DFT results

1. tetragonal IrP₂RuSr (space group I4̄m2): r²SCAN magnitude of the Ru quadrupole coupling constant 19.0 MHz, highest-frequency Ru NQR line 5.70 MHz, principal component of the electric field gradient at the iridium site 14.9 ×10²¹ V/m², quadrupole asymmetry parameter for iridium 0.00, magnitude of the Ir quadrupole coupling constant 294 MHz, highest-frequency Ir NQR line 147 MHz
2. rhombohedral EuNb₂O₁₁V₂ (space group R3̄m): r2SCAN+U T_Curie 0.44 K, magnetic transition temperature (MFA) 0.61 K, Curie–Weiss θ 0.61 K, total magnon bandwidth W_mag 0.064 meV, spin wave stiffness D 0.28 meV Å², exchange stiffness constant 0.00 pJ/m
3. orthorhombic Au₂LaSb (space group Pmmn): r²SCAN magnitude of the Au quadrupole coupling constant 234 MHz, highest-frequency Au NQR line 122 MHz
4. orthorhombic Ba₂CuIr (space group Amm2): r²SCAN principal component of the electric field gradient at the iridium site -23.3 ×10²¹ V/m², quadrupole asymmetry parameter for iridium 0.60, magnitude of the Ir quadrupole coupling constant 459 MHz, highest-frequency Ir NQR line 243 MHz
5. Pnma Pt2Ge3(100) on P63mc CdS(10-10): r2SCAN+rVV10 interface dipole barrier -0.16 eV
6. monoclinic Br₈OOs₂ (space group C2/m): r2SCAN+rVV10 principal component of the electric field gradient at the osmium site 15.8 ×10²¹ V/m², quadrupole asymmetry parameter for osmium 0.83, magnitude of the Os quadrupole coupling constant 328 MHz, highest-frequency Os NQR line 182 MHz
7. BaNb2O3(PO4)2 (space group R-3c), electrons: HSE06+SOC Seebeck coefficient α for a doping density of 1e+18/cm³ at 300 K -729 μV K⁻¹, Seebeck coefficient α for a doping density of 1e+19/cm³ at 300 K -532 μV K⁻¹, Seebeck coefficient α for a doping density of 1e+20/cm³ at 300 K -341 μV K⁻¹, Seebeck coefficient α for a doping density of 1e+21/cm³ at 300 K -175 μV K⁻¹
8. tetragonal Au₂Ca₂In (space group P4/mbm): r²SCAN principal component of the electric field gradient at the gold site 24.8 ×10²¹ V/m², quadrupole asymmetry parameter for gold 0.30
9. monoclinic CuF₆KLi (space group C2/m): r²SCAN electron density-of-states effective mass 9.8 m_e, effective density of states at the conduction band edge at 300 K 7.7e+20 per cm³, energy of the next same-spin conduction band above the lowest conduction band 0.11 eV, effective mass of holes 31 m_e, hole DOS effective mass 20 m_e, 300 K effective density of valence-band states NV 2.3e+21 per cm³
10. orthorhombic Mn₆MoTi₅ (space group Immm): r2SCAN+SOC MAE per unit volume 0.021 MJ/m³, magnetocrystalline anisotropy (MCA) 0.0031 meV per magnetic atom, magnetocrystalline anisotropy field μ₀H_A 0.23 T, magnetic hardness parameter κ 0.70, upper bound on (BH)_max 11 kJ/m³
11. schafarzikite-type zinc antimonite, neutral Zn monovacancy (V_Zn), Zn-rich growth conditions: r²SCAN (remark: ends as Sb on Zn's site beside a vacancy of Sb) E_f 3.22 eV
12. monoclinic Co₂FePt₈ (space group C2/m): r2SCAN+SOC MAE per unit volume 1.92 MJ/m³, magnetocrystalline anisotropy (MCA) 0.63 meV per magnetic atom, magnetocrystalline anisotropy field μ₀H_A 6.4 T, magnetic hardness parameter κ 2.06, upper bound on (BH)_max 113 kJ/m³
13. cubic Ba₃IrO₆ (space group Fm3̄m): r2SCAN+SOC μ_orb of Ir (spins ∥ c) -0.019 Bohr magnetons, μ_orb of O (spins ∥ c) 0.011 Bohr magnetons, Ir orbital moment for magnetization along [110] -0.020 Bohr magnetons, O orbital moment for magnetization along [110] 0.011 Bohr magnetons
14. magnetoplumbite-type strontium dodecaaluminate, electron carriers: HSE06+SOC Seebeck coefficient α for a doping density of 1e+18/cm³ at 600 K -477 μV K⁻¹, Seebeck coefficient α for a doping density of 1e+19/cm³ at 600 K -282 μV K⁻¹, Seebeck coefficient α for a doping density of 1e+20/cm³ at 600 K -112 μV K⁻¹
15. monoclinic aluminium orthophosphate (AlPO₄) (space group P2₁): r²SCAN (remark: signs depend on the cell's orientation) Pockels tensor component r43 (electronic part) 0.03 pm/V, Pockels tensor component r41 (electronic part) 0.08 pm/V
16. tetragonal Se₄SiSn (space group P4̄2c): HSE06+SOC intrinsic electron or hole concentration at 600 K 4.9e+14 per cm³
17. tetragonal NbScTi (space group P4/nmm): r2SCAN+SOC MAE per unit volume 0.013 MJ/m³, magnetocrystalline anisotropy (MCA) 0.0049 meV per magnetic atom
18. F-43m SiGe(110) on I-42d MgGeP2(110): r2SCAN+rVV10 with dielectric-dependent hybrid r2SCAN band edges (remark: not checked against measurements) CBO (SiGe relative to MgGeP₂) 0.02 eV
19. tetragonal Ge₄IrRu₃Y₂ (space group P4̄m2): r²SCAN principal component of the electric field gradient at the iridium site 7.11 ×10²¹ V/m², quadrupole asymmetry parameter for iridium 0.00, magnitude of the Ir quadrupole coupling constant 140 MHz, highest-frequency Ir NQR line 70.2 MHz
20. Ti3Rh4Au (space group P4/mmm), 197Au Mössbauer spectrum: r²SCAN ΔEQ(Au) -0.29 mm/s, principal component of the electric field gradient at the gold site -2.78 ×10²¹ V/m², quadrupole asymmetry parameter for gold 0.00
21. Sc2IrAl3 (space group R-3m), 193Ir Mössbauer spectrum: r²SCAN ΔEQ(Ir) 0.80 mm/s, principal component of the electric field gradient at the iridium site 5.16 ×10²¹ V/m², quadrupole asymmetry parameter for iridium 0.00
22. Bi₄Te₃ (101̄4) (R3̄m) grown on silica (101) (I4̄2d): r2SCAN+rVV10 work of separation 0.19 J/m², interface dipole barrier -1.08 eV
23. monoclinic C₁₄H₁₆O₃ (space group P2₁/m): r2SCAN+rVV10 shifted to the HSE06 gap calculated E_onset − Eg 0.08 eV, ideal solar cell efficiency for a 0.5 μm thick absorber with direct absorption only 4.8 %
24. monoclinic KO₃RhSr (space group C2/m): r²SCAN critical temperature for antiferromagnetic order 101 K